DFT results

Formula	Space group	System	Theory	Remark	Result
PtCr	Pmma, #51	-3% biaxial strain in the (001) plane	r2SCAN meta-GGA	-	atomic volume 13.9 Å³ per atom
NiAsO2	P1, #1	spins ferromagnetic	DFT (PBEsol)	doubtful	formation energy from the elements -0.79 eV atom⁻¹
InGa3Al3As7	R3m	-	r2SCAN meta-GGA	-	formation energy from the elements -0.51 eV atom⁻¹
AlGa2In4As7	C2, #5	+1.6% biaxial strain in the (001) plane, other dimensions held	HSE06 hybrid DFT	-	computed electronic band gap 0.66 eV
ScMg2N	R-3m, #166	-	DFT (PBEsol)	-	atomic volume 17.3 Å³ per atom
Ca3ZnTaNbO9	P3m1	-	DFT-LDA	-	computed electronic band gap 3.16 eV
rammelsbergite (nickel diarsenide)	-	+1.5% biaxial strain in the (001) plane	DFT (PBEsol)	-	electronic DOS in a window of about ±0.2 eV centered on the Fermi energy 0.414 states/eV per atom; strain energy per atom 4.238 meV per atom; average of the two in-plane principal stresses (tension taken as positive) 2.922 GPa
HfLi2Cs2S4	C222, #21	-	PET-MAD-S 1.6 (machine-learned potential)	without LO-TO splitting	highest Γ-point phonon frequency 420 cm-1
AlB2-type titanium diboride	-	-	PBEsol+DMFT	-	max. long-lived d moment (PM state) 0.000 μ_B; largest instantaneous d-shell magnetic moment 1.552 μ_B; quasiparticle mass renormalization 1.084
Sn7Ge4Si	P3m1	-	PET-OMat-S (machine-learned potential)	-	bulk modulus K 42 GPa
WGeO4	P4/mmm, #123	-	PET-OMat-S (machine-learned potential)	-	lowest Γ-point phonon frequency excluding acoustic modes (imaginary reported as negative) -171.2 cm-1
Ge5S3Se2	Immm	-	DFT (PBEsol)	without LO-TO splitting	highest Γ-point phonon frequency 232 cm-1